First-principles data

Q: What does r²SCAN shifted to the HSE06 gap give for Zn₂SiF₈ in C2/m?
A: The photon energy at which the direct absorption coefficient reaches 1 μm⁻¹ is 8.05 eV, the computed absorption onset relative to the band gap is 0.82 eV, the photon energy at which the direct absorption coefficient reaches 10 μm⁻¹ is 8.80 eV, the linear absorption coefficient (direct transitions, 589 nm) is 0.00 per μm and the theoretical maximum power conversion efficiency of a 0.5 μm thick solar cell from direct absorption is 0.0 %.

Q: What does r²SCAN+rVV10 shifted to the HSE06 gap give for AgAlSe₂ in P4₂/m?
A: The photon energy at which the direct absorption coefficient reaches 1 μm⁻¹ is 3.77 eV, the computed absorption onset relative to the band gap is 0.51 eV, the photon energy at which the direct absorption coefficient reaches 10 μm⁻¹ is 4.29 eV, the linear absorption coefficient (direct transitions, 589 nm) is 0.00 per μm and the theoretical maximum power conversion efficiency of a 0.5 μm thick solar cell from direct absorption is 0.3 %.

Q: What does r²SCAN shifted to the HSE06 gap give for SrCuF₄ in I4/mcm?
A: The photon energy at which the direct absorption coefficient reaches 1 μm⁻¹ is 5.64 eV, the computed absorption onset relative to the band gap is 0.08 eV, the photon energy at which the direct absorption coefficient reaches 10 μm⁻¹ is 5.72 eV, the linear absorption coefficient (direct transitions, 589 nm) is 0.00 per μm and the theoretical maximum power conversion efficiency of a 0.5 μm thick solar cell from direct absorption is 0.0 %.

Task: estimate the r²SCAN shifted to the HSE06 gap result for Li₃Ag₃ZnF₈ in R-3m.
Answer: photon energy at which the direct absorption coefficient reaches 1 μm⁻¹ 4.56 eV, computed absorption onset relative to the band gap 0.69 eV, photon energy at which the direct absorption coefficient reaches 10 μm⁻¹ 5.95 eV, linear absorption coefficient (direct transitions, 589 nm) 0.00 per μm and theoretical maximum power conversion efficiency of a 0.5 μm thick solar cell from direct absorption 0.0 %

Q: What does r²SCAN shifted to the HSE06 gap give for Li₂Sr₄Al₂Ta₂ON₈ in P2₁/c?
A: The photon energy at which the direct absorption coefficient reaches 1 μm⁻¹ is 4.21 eV, the computed absorption onset relative to the band gap is 0.45 eV, the photon energy at which the direct absorption coefficient reaches 10 μm⁻¹ is 4.42 eV, the linear absorption coefficient (direct transitions, 589 nm) is 0.00 per μm and the theoretical maximum power conversion efficiency of a 0.5 μm thick solar cell from direct absorption is 0.0 %.

Q: What does r²SCAN+rVV10 shifted to the HSE06 gap give for TlMgInBr6 in P312?
A: The photon energy at which the direct absorption coefficient reaches 1 μm⁻¹ is 3.40 eV, the computed absorption onset relative to the band gap is 0.17 eV, the photon energy at which the direct absorption coefficient reaches 10 μm⁻¹ is 4.22 eV, the linear absorption coefficient (direct transitions, 589 nm) is 0.00 per μm and the theoretical maximum power conversion efficiency of a 0.5 μm thick solar cell from direct absorption is 1.8 %.

Q: What does r²SCAN shifted to the HSE06 gap give for PbSO₄ in Pnma?
A: The photon energy at which the direct absorption coefficient reaches 1 μm⁻¹ is 5.90 eV, the computed absorption onset relative to the band gap is 0.09 eV, the photon energy at which the direct absorption coefficient reaches 10 μm⁻¹ is 6.16 eV, the linear absorption coefficient (direct transitions, 589 nm) is 0.00 per μm and the theoretical maximum power conversion efficiency of a 0.5 μm thick solar cell from direct absorption is 0.0 %.

Q: What does r²SCAN shifted to the HSE06 gap give for Tb₂Cu(SO₄)₂(OH)₄ in P2₁/c (remark: 4f levels left out)?
A: The photon energy at which the direct absorption coefficient reaches 1 μm⁻¹ is 4.54 eV, the computed absorption onset relative to the band gap is 0.10 eV, the photon energy at which the direct absorption coefficient reaches 10 μm⁻¹ is 4.54 eV, the linear absorption coefficient (direct transitions, 589 nm) is 0.00 per μm and the theoretical maximum power conversion efficiency of a 0.5 μm thick solar cell from direct absorption is 0.0 %.

Task: estimate the r²SCAN shifted to the HSE06 gap result for ScCmGe2O7 in C2.
Answer: photon energy at which the direct absorption coefficient reaches 1 μm⁻¹ 5.56 eV, computed absorption onset relative to the band gap 0.61 eV, photon energy at which the direct absorption coefficient reaches 10 μm⁻¹ 6.46 eV, linear absorption coefficient (direct transitions, 589 nm) 0.00 per μm and theoretical maximum power conversion efficiency of a 0.5 μm thick solar cell from direct absorption 0.0 %

Task: estimate the r²SCAN+U shifted to the HSE06 gap result for Tl₃UF₇ in Cm.
Answer: photon energy at which the direct absorption coefficient reaches 1 μm⁻¹ 4.48 eV, computed absorption onset relative to the band gap 1.21 eV, photon energy at which the direct absorption coefficient reaches 10 μm⁻¹ 6.00 eV, linear absorption coefficient (direct transitions, 589 nm) 0.00 per μm and theoretical maximum power conversion efficiency of a 0.5 μm thick solar cell from direct absorption 0.3 %

Task: estimate the r²SCAN+rVV10 shifted to the HSE06 gap result for C₁₈H₂₀CuN₄O₆ in P-1.
Answer: photon energy at which the direct absorption coefficient reaches 1 μm⁻¹ 3.93 eV, computed absorption onset relative to the band gap 0.13 eV, photon energy at which the direct absorption coefficient reaches 10 μm⁻¹ 4.65 eV, linear absorption coefficient (direct transitions, 589 nm) 0.00 per μm and theoretical maximum power conversion efficiency of a 0.5 μm thick solar cell from direct absorption 0.1 %

Task: estimate the r²SCAN+U+rVV10 shifted to the HSE06 gap result for Cs₂CaFeI₆ in C2/m.
Answer: photon energy at which the direct absorption coefficient reaches 1 μm⁻¹ 3.51 eV, computed absorption onset relative to the band gap 0.23 eV, photon energy at which the direct absorption coefficient reaches 10 μm⁻¹ 5.10 eV, linear absorption coefficient (direct transitions, 589 nm) 0.00 per μm and theoretical maximum power conversion efficiency of a 0.5 μm thick solar cell from direct absorption 1.4 %